| Formula | Space group | Case | Theory | Remark | γ_surf [J/m^2] | observed |
|---|---|---|---|---|---|---|
| In-Sn-Bi compound In2SnBi | P4mm | (114) facet | r2SCAN+rVV10 | - | 0.45 | - |
| TaLi6Sb17O48(011) surface | P1 | - | r2SCAN meta-GGA | may be polar | 1.67 | - |
| TaTi2C2N(01-13) surface | P-3m1 | - | r2SCAN meta-GGA | - | 2.01 | - |
| Sr2Si3O8 | P21/c | (10-2) surface | r2SCAN meta-GGA | perhaps lowered by a distortion | 0.93 | - |
| Ca2MgTeO6 | P-1 | (01-1) surface | r2SCAN meta-GGA | - | 0.98 | - |
| Cd2MgGeTe4(001) surface | I-4 | - | r2SCAN meta-GGA | - | 0.26 | - |
| Ac2SeS | R-3m | (10-14) surface | r2SCAN meta-GGA | - | 0.59 | - |
| Al2O3 (aluminum oxide) | R-3 | (11-23) facet | r2SCAN meta-GGA | - | 1.63 | Al2O3 (phase not stated): mean surface energy 0.905 J/m² (face) |
| GaAl3Te6 | P1 | (110) surface | r2SCAN+rVV10 | may be polar | 0.50 | - |
| TiSi39C40(100) surface | Pm | - | r2SCAN meta-GGA | may be polar | 3.10 | - |
| MnRuTe | F-43m | (111) surface | r2SCAN meta-GGA | - | 1.05 | - |
| C40 TiSi2(0001) surface | P6_222 | - | r2SCAN meta-GGA | - | 1.88 | - |
| HgMoSe2 (mercury molybdenum selenide) | P-6m2 | (0001) facet | r2SCAN+rVV10 | - | 0.24 | - |
| SrNd2Ga2O7 | P21/c | (10-1) surface | r2SCAN meta-GGA | - | 1.02 | - |
| W8O25 (tungsten oxide) | P-4 | (210) facet | r2SCAN meta-GGA | - | 0.63 | - |
| Zr5Hf2B4N4(0001) surface | R3m | - | r2SCAN meta-GGA | - | 2.14 | - |